Within r²SCAN with semicore states, a Ga atom (bonded to 4 O at 1.81 to 1.88 Å) in amorphous Ga<sub>2</sub>O<sub>3</sub> (a-Ga<sub>2</sub>O<sub>3</sub>) (defect-free, melt-quenched sample 6) (remark: such values missed their lab check; a learned potential made the glass) is found to have a C_Q(⁷¹Ga) of 14.8 MHz.
Within DFT (r2SCAN), a Ga atom (bonded to 4 O; 3.55 Å from the defect) at an O vacancy holding one H (charge +1; as H on metal; the missing O was bonded to 2 Ga and 1 Zn; nearest metals Ga at 1.7 Å, Zn at 2.2 Å, Ga at 2.2 Å, Zn at 2.8 Å and Ga at 3.2 Å) in amorphous In-Ga-Zn oxide (In:Ga:Zn = 2:3:1) (remark: such values missed their lab check; a learned potential made the glass; includes a lasting rearrangement of the glass) is found to have a C_Q(⁷¹Ga) of 18.6 MHz and an EFG tensor asymmetry of 0.10.